Computed values

| compound | symmetry | system | theory | remark | result |
|---|---|---|---|---|---|
| NbTi3O8 | Cm | neutral Ti vacancy (site 1 of 3), 36-atom cell | hybrid DFT (HSE06) | - | density of states within about 0.4 eV of the Fermi level 0.281 states/eV per atom |
| HPN2 | P212121 | (100) surface, 9.3 Å film | hybrid DFT (HSE06) | - | electron affinity 3.2 eV |
| UIrSi$_{3}$(100) surface | I4mm | thickness t = 4.1 Å | DFT-PBEsol | - | mean distance to the nearest neighbour 2.502 Å; distance between the film's outermost nuclei 2.576 Å; shortest distance between two atoms 2.376 Å |
| BaIn$_{2}$Ir$_{4}$Sn$_{4}$ | I$\bar{4}$2m | Ga at the Sn position, substitution level 1/12 | hybrid DFT (HSE06) | doubtful: it includes the strain energy of another functional's geometry | substitution energy 0.5 eV |